Calculated properties

When AcPd2Al (Cmcm, #63) is calculated with r2SCAN meta-GGA, the net magnetic moment μ is 0.00 μ_B/atom.
When K2Zn2BeO4 (P-1) is calculated with r2SCAN meta-GGA, the net magnetic moment μ is 0.00 μ_B/atom.
When Cs2SnO2 (P21/m, #11) is calculated with vdW-DF-cx, the net magnetic moment μ is 0.00 μ_B/atom.
We ran vdW-DF3-opt2 on SnSb2Te4 (R-3m) and found that its net magnetic moment μ is 0.00 μ_B/atom.
When W2Os2Pt (Cmcm) is calculated with GGA-PBEsol, the net magnetic moment μ is 0.00 μ_B/atom.
When RbInO2 (R-3m, #166) is calculated with r2SCAN meta-GGA, the net magnetic moment μ is 0.00 μ_B/atom.
We ran r2SCAN meta-GGA on ThNb6Sn6 (P6/mmm, #191) and found that its net magnetic moment μ is 0.00 μ_B/atom.
When Ba2GeS4 (P21/m, #11) is calculated with r²SCAN+rVV10, the net magnetic moment μ is 0.00 μ_B/atom.
When NiOsIr2 (I4/mmm, #139) is calculated with r2SCAN meta-GGA, the net magnetic moment μ is 0.00 μ_B/atom.
When PbF4 (I41/amd) is calculated with optB86b-vdW, the net magnetic moment μ is 0.00 μ_B/atom.
When YNi4Ga2 (P42/mnm, #136) is calculated with r2SCAN meta-GGA, the net magnetic moment μ is 0.00 μ_B/atom.
We ran r²SCAN+D4 on B2SeS (R-3m) and found that its net magnetic moment μ is 0.00 μ_B/atom.
When Pb2AuBr5 (P21/c, #14) is calculated with r²SCAN+rVV10, the net magnetic moment μ is 0.00 μ_B/atom.
We ran r2SCAN meta-GGA on SrCa2N2 (P-3m1, #164) and found that its net magnetic moment μ is 0.00 μ_B/atom.
When Li5NBr2 (Immm, #71) is calculated with r2SCAN meta-GGA, the net magnetic moment μ is 0.00 μ_B/atom.
When CoPt4CuAl2 (I4/mmm, #139) is calculated with r2SCAN meta-GGA, the net magnetic moment μ is 0.00 μ_B/atom.
When PbBr3 (P21/c, #14) is calculated with r²SCAN+rVV10, the net magnetic moment μ is 0.00 μ_B/atom.
When PbHgTh2N2 (P4mm, #99) is calculated with r2SCAN meta-GGA, the net magnetic moment μ is 0.00 μ_B/atom.
When In2O(PO4) (P-1, #2) is calculated with r²SCAN+rVV10, the net magnetic moment μ is 0.00 μ_B/atom.
We ran r2SCAN meta-GGA on ReGa2Ge (P42/mnm, #136) and found that its net magnetic moment μ is 0.00 μ_B/atom.
We ran r²SCAN+rVV10 on zinc-blende GaP (F-43m) and found that its net magnetic moment μ is 0.00 μ_B/atom.
When TiNbRe2 (Fm-3m, #225) is calculated with r2SCAN meta-GGA, the net magnetic moment μ is 0.00 μ_B/atom.
When KLa2H2S2 (R-3m) is calculated with r2SCAN meta-GGA, the net magnetic moment μ is 0.00 μ_B/atom.
When C15 Laves phase CeRh2 is calculated with GGA-PBE, the net magnetic moment μ is 0.00 μ_B/atom.